crystal; case; theory; remark; energy relative to AbA BaaB stacking [meV per unit cell]; spacing of the atomic planes bounding the van der Waals gap [Å]; electrostatic potential step Δφ across the slab (vacuum above minus below) [mV]
antiparallel bilayer of GaS on H-MoTe2 in AbA AccA stacking; bottom-up stacking notation, uppercase anions, strained into a commensurate 1×1 cell; LDA; not checked against measurements; 66.73; 3.921; -1.2